DFT results

r²SCAN+rVV10 gives a free-standing (-111) film of 2 cation layers cut from monoclinic (P21/c) HfO2 (in-plane lattice relaxed, with areas as cut, bare) (remark: not checked against measurements; the k-mesh can miss a band edge) an ionisation energy (mean of both faces) of 7.22 eV, an electron affinity (mean of both faces) of 2.40 eV and a computed band gap (counting any surface states) of 4.82 eV.
HSE06 ΔSCF on r²SCAN+rVV10 geometries predicts that a Ge atom (bonded to 4 O) of gaseous tetramethoxygermane (Ge(OMe)4) (isolated molecule) (remark: a 3p hole stands in for the 3d one) has a core-level Ge 3d5/2 binding energy (from the vacuum level, calibrated to one measured line) of 37.51 eV and a core-level Ge 3d5/2 binding-energy shift (relative to Ge bonded to 4 H in gaseous GeH4) of 0.66 eV.
HSE06 gives Ti on Sn's site in rutile SnO2 (space group P42/mnm) (in its lowest form at each charge) (remark: not checked against measurements) a transition level above valence band (+1/0) of 0.27 eV, a pressure coefficient of the transition level's height above the valence band (+1/0) of -10 meV/GPa and a pressure coefficient of the transition level's depth below the conduction band (+1/0) of 65 meV/GPa.
rev-vdW-DF2 predicts that the band of the C-N stretch of NH bonded to C and Ru (mixed with the bend of CH bonded to two C and Ru; one mode per cell) at the reacting site after the step aniline → NHPh* + H* (aniline dissociates at a bond to H) on bare Ru(0001) (1.0 nm² cell) (remark: such values missed their lab check in r2SCAN+rVV10; the product may have lower forms) has a harmonic wavenumber of 1234 cm-1.
r²SCAN with HSE06 band edges predicts that an Al interstitial in diamond-cubic Ge (space group Fd-3m) (under the most favourable growth conditions for the dopant, Δμ_Al = 0 eV relative to the elemental phase) (remark: an unsure finite-size correction; a lower state may be missing; not checked against measurements) has a formation energy with Fermi level at valence band top (charge +1) of 2.71 eV and a formation energy with Fermi level in mid gap of 3.09 eV.
r2SCAN gives GaNiY (space group Pnma) (crystal structure from r2SCAN, cell edges b, a, c in order of increasing length) a mean Fermi velocity of 3.96 ×10⁵ m/s.
CCSD(T)//PBE0-D3(BJ) gives the gas-phase reaction SiClF3 → SiF3 + Cl a reaction enthalpy at 298 K of 488.2 kJ/mol.
LAK on r²SCAN geometries gives an O atom (bonded to 3 Ga; 3.63 Å from the defect) at interstitial H (charge +1; as a hydroxyl; nearest metals Ga at 2.5 Å, Ga at 2.5 Å, Ga at 2.7 Å, Ga at 2.8 Å and Ga at 3.1 Å) in amorphous In-Ga-O with In:Ga = 1:5 (remark: such values missed their lab check; a learned potential made the glass) a quadrupole coupling C_Q of ¹⁷O of 5.50 MHz.